Simulation summary

Formula & Case & Method & Remark & Result & experimental value \\
\hline
P63/mmc Hf2S(0001) on R-3m B(10-11) & - & r2SCAN+rVV10 with HSE06 band edges & this method failed a lab check: a barrier's change between two metals on one substrate & n-type Schottky barrier height 1.04 eV; p-type Schottky barrier height 1.02 eV & - \\
Mg$_2$Ge(111) (Fm$\bar{3}$m) deposited on AcCl$_3$(10$\bar{1}$0) (P6$_3$/m) & - & r2SCAN+rVV10 with HSE06 band edges & - & valence-band offset (film minus the substrate) 4.95 eV; conduction-band offset (film minus the substrate) -0.90 eV & - \\
SiC(110) (F$\bar{4}$3m) deposited on Si(110) (Fd$\bar{3}$m) & - & r2SCAN+rVV10 with HSE06 band edges & - & valence-band offset (film minus the substrate) -1.44 eV; conduction-band offset (film minus the substrate) -0.33 eV & the interface of Si with SiC (amorphous): valence band offset 0.6 eV (in size, film, both layers hydrogenated amorphous, stoichiometric SiC, approximate, XPS) \\
a-HfO$_2$ with a largely disordered MoPb overlayer, with 4.5 interfacial O atoms per nm² & - & r²SCAN & a learned potential made the glass; this method failed its lab check & Φ$_m$,eff 4.611 eV & - \\
PbZrO$_3$(001) (Pbam) deposited on AlInP$_2$(100) (P$\bar{4}$m2) [zincblende (110)] & - & r2SCAN+rVV10 with HSE06 band edges & - & valence-band offset (film minus the substrate) -2.21 eV; conduction-band offset (film minus the substrate) -0.86 eV & - \\
R-3m Bi(01-12) on Pmmn Cu3Sn(100) & - & r2SCAN+rVV10 & - & ideal work of separation 1.06 J m-2; smallest cross-interface atomic separation 2.82 Å; contact potential difference Φ(film) − Φ(substrate) -0.85 eV & - \\
single-layer SnSe$_2$/AuIn$_2$(111) interface & - & r2SCAN+rVV10 & - & W$_{ad}$ (unrelaxed) 0.816 J m-2; interlayer distance 2.298 Å; WF of the contact 4.244 eV; vacuum level shift on adding the 2D layer 0.830 eV & - \\
Si$_{0.5}$Ge$_{0.5}$/Si(111) heterojunction with Zn on an interfacial Ge or Si site & 1.95×10¹⁴ per cm² & HSE & the alloy is an ordered stand-in & E(Si site, interior of Si) − E(main interface site) 0.53 eV; energy difference ΔE for Si-site substitution in the first Si$_{0.5}$Ge$_{0.5}$ atomic layer, measured from the main interface site 0.01 eV; energy for Si-site substitution in the second Si$_{0.5}$Ge$_{0.5}$ atomic layer with respect to the main interfacial site 0.00 eV; E$_{rel}$ (Si site, Si$_{0.5}$Ge$_{0.5}$ interior, main interface site = 0) -0.06 eV & - \\
Si$_3$N$_4$(0001) (P6$_3$/m) on top of Mo(111) (Im$\bar{3}$m) & - & r2SCAN+rVV10 & this method missed its lab check & film's out-of-plane static permittivity 7.78 & - \\
Ta$_2$Se$_3$(10$\bar{1}$) (P2$_1$/m) on top of InSb(100) (F$\bar{4}$3m) & - & r2SCAN+rVV10 & this method failed a lab check: work of separation & ideal work of separation 0.35 J m-2 & - \\
Ga$_2$O$_3$(0001) (R$\bar{3}$c) covered by Ti$_3$Al(0001) (P6$_3$/mmc) & - & r2SCAN+rVV10 with HSE06 band edges & this method failed a lab check: a barrier's change between two metals on one substrate & n-type Schottky barrier height 0.27 eV; p-type Schottky barrier height 4.36 eV & - \\
Ga$_2$AsP(001) (P$\bar{4}$m2) [zincblende (100)] deposited on ZnS(100) (F$\bar{4}$3m), fit 2 & - & HSE & not checked against measurements & valence-band offset (film minus the substrate) 1.09 eV; conduction-band offset (film minus the substrate) -0.55 eV & - \\